Compound, Symmetry, System, Theory, Remark, Result
C15 TaV₂, "Fd3̄m, no. 227", +1% [001] uniaxial strain, MACE-MPA-0 (machine-learned potential), -, lowest optical phonon at the zone centre (negative if imaginary) 129.6 cm⁻¹
PbGe3, P-4m2, -, DFT (LDA), -, volume 25.4 Å³/atom
VWS₄, "P6̄m2, no. 187", -, DFT (LDA), -, net magnetic moment 0.00 μB/atom
HfVN₂, "Pmmn, no. 59", "ordered, space group Pmm2, 50% unlike pairs", DFT-PBE, -, density of states within about 0.4 eV of the Fermi level 0.487 states/eV per atom; energy relative to the P-6m2 order -80.53 meV/atom
rhombohedral lanthanum chromium oxide, -, -, PW91, -, net magnetic moment 0.00 μB/atom
Li2NaPb, Fm-3m, -, DFT-PBEsol, -, density 4.840 g/cm³; mean distance to the nearest neighbour 3.007 Å; lattice constant a 6.945 Å; mean distance from the Na site to its 8 nearest neighbours 3.007 Å
Cs2CuInI6, Fm-3m, at 1 GPa, DFT-r2SCAN, -, volume 38.3 Å³/atom
VMoSi₄, "Cmmm, no. 65", -, DFT-PBEsol, -, formation energy -0.56 eV/atom
YInTe₂Cl₂, -, "2D sheet, biaxial strain ε_∥ = +2.4%", DFT-HSE06, doubtful, ionization energy 6.39 eV
H₂ZrMoO₆, "R3̄, no. 148", -, HSE06@PBE, -, calculated smallest direct gap 3.588 eV
ordered Sn₁.₅Ge₀.₅SiN₄, "Pm, no. 6", under biaxial strain of +1.5% in the (100) plane, GLLB-SC, -, mean electron effective mass 0.26 m_e
V2CoNiSi2, R3m, -, DFT-PBEsol, -, net magnetic moment 0.13 μB/atom
Ba₃HfZr₂O₉, "Cmmm, no. 65", under biaxial strain of +1.5% in the (001) plane, DFT-PBEsol, -, mean electron effective mass 0.48 m_e
GeNbCSn, P3m1, -, DFT-r2SCAN, -, formation energy 0.63 eV/atom
Co3Ga3Al4, Im-3m, -, DFT-PBE, -, lattice constant a 8.430 Å
trechmannite (AgAsS₂), -, under biaxial strain of +1% in the (0001) plane, DFT-PBEsol, -, strain normal to the (0001) plane -1.772 %